r2SCAN predicts that aluminum replacing magnesium (8-fold site) in Mg$_{4}$Sc$_{5}$Au (P4/mmm) (on 1 of 16 sublattice sites) has a DOS within ~0.4 eV of E$_{F}$ of 0.872 states/eV per atom. LDA predicts that Mo substituting for Ti (site 2 of 2) in Zr4Ti3N7 (P-1) (1 in 6) has a DOS within ~0.4 eV of E$_{F}$ of 0.372 states/eV per atom. PBEsol predicts that a neutral missing copper atom in AgCu$_{2}$Zn$_{3}$ (P4/mmm) (supercell of 24 atoms) has a DOS within ~0.4 eV of E$_{F}$ of 0.261 states/eV per atom. LDA gives Te substituting for P in MgCuPI (Pmm2) (12.5% Te) a DOS within ~0.4 eV of E$_{F}$ of 0.435 states/eV per atom. PBEsol gives titanium replacing zirconium (8-fold site) in Zr$_{5}$Pb$_{3}$Te (P6$_{3}$/mcm) (on 1 of 20 sublattice sites) a DOS within ~0.4 eV of E$_{F}$ of 0.525 states/eV per atom. r2SCAN+rVV10 gives a neutral missing nickel atom (5-fold site) in MgLa$_{2}$Ni$_{3}$Sb$_{4}$ (P$\bar{4}$m2) (supercell of 30 atoms) a DOS within ~0.4 eV of E$_{F}$ of 0.374 states/eV per atom. LDA gives a neutral zirconium-on-titanium antisite in ZrTiAs$_{2}$Te$_{2}$ (Imm2) (supercell of 30 atoms) a DOS within ~0.4 eV of E$_{F}$ of 0.221 states/eV per atom. PBEsol gives arsenic replacing antimony in Ni$_{2}$SnSb (Pmmn) (on 1 of 8 sublattice sites) a DOS within ~0.4 eV of E$_{F}$ of 0.491 states/eV per atom. PBEsol+SOC predicts that a neutral missing boron atom (site 1 of 3) in Ta$_{2}$NbMoB$_{4}$ (Amm2) (supercell of 24 atoms) has a DOS within ~0.4 eV of E$_{F}$ of 0.274 states/eV per atom. optB88-vdW gives cadmium replacing bismuth in PdSn$_{6}$Bi$_{2}$ (P31m) (on 1 of 6 sublattice sites) a DOS within ~0.4 eV of E$_{F}$ of 0.436 states/eV per atom. r2SCAN gives cobalt replacing nickel (site 1 of 4) in MgSc$_{3}$Ni$_{8}$ (Cm) (on 1 of 24 sublattice sites) a DOS within ~0.4 eV of E$_{F}$ of 0.791 states/eV per atom, an electron spin polarization in an energy window around E$_{F}$ of -9.16 % and a largest on-site spin moment of 1.650 μB. HSE06 gives nickel replacing iron in Sc$_{2}$FePt (Fm$\bar{3}$m) (on 1 of 8 sublattice sites) a DOS within ~0.4 eV of E$_{F}$ of 0.404 states/eV per atom and an electron spin polarization in an energy window around E$_{F}$ of -7.72 %. r2SCAN gives Hf substituting for La (site 3 of 3) in BaLa5Sb6 (C2/m) (1 in 15) a DOS within ~0.4 eV of E$_{F}$ of 0.393 states/eV per atom. HSE06 predicts that the neutral germanium self-interstitial in La$_{6}$Ge$_{2}$AsTe$_{3}$ (P$\bar{1}$) (supercell of 36 atoms) has a DOS within ~0.4 eV of E$_{F}$ of 0.244 states/eV per atom. PBEsol predicts that Te substituting for S (6-fold site) in Ca3Sc3ZnS8 (R-3m) (1 in 16) has a DOS within ~0.4 eV of E$_{F}$ of 0.214 states/eV per atom. HSE06 gives phosphorus replacing arsenic (4-fold site) in LaCoNiAs$_{2}$ (Cmme) (on 1 of 12 sublattice sites) a DOS within ~0.4 eV of E$_{F}$ of 0.342 states/eV per atom. AM05 gives Zr$_{4}$NiGe (I422) a DOS within ~0.4 eV of E$_{F}$ of 1.135 states/eV per atom. v2-sregTM gives copper replacing nickel in HfNi$_{2}$As$_{2}$ (P$\bar{3}$m1) (on 1 of 12 sublattice sites) a DOS within ~0.4 eV of E$_{F}$ of 0.574 states/eV per atom. LDA gives Zr$_{2}$Pt$_{2}$Se$_{7}$Te (P3m1) a DOS within ~0.4 eV of E$_{F}$ of 0.255 states/eV per atom. r2SCAN predicts that a neutral F interstitial in Ge5Si2C (Pm) (32-atom cell) has a DOS within ~0.4 eV of E$_{F}$ of 0.126 states/eV per atom. r2SCAN gives oxygen replacing nitrogen (next to 3 Cr and 3 Ti) in TiMo$_{2}$CrN$_{4}$ (Cm) (on 1 of 16 sublattice sites) a DOS within ~0.4 eV of E$_{F}$ of 0.371 states/eV per atom, an electron spin polarization in an energy window around E$_{F}$ of -4.55 %, a net spin magnetization integrated over the cell of 0.379 μB and a largest on-site spin moment of 2.359 μB. TM gives W substituting for Ti in anti-CdI2-type Ti2O (P-3m1) (1 in 18) a DOS within ~0.4 eV of E$_{F}$ of 0.465 states/eV per atom. HSEsol predicts that a neutral Sc-on-Ta antisite in ScHf2TaC4 (P2/m) (32-atom cell) has a DOS within ~0.4 eV of E$_{F}$ of 0.174 states/eV per atom. HSE12 gives a neutral Al vacancy (4-fold site) in Al4Ta2C5 (C2/m) (33-atom cell) a DOS within ~0.4 eV of E$_{F}$ of 0.221 states/eV per atom.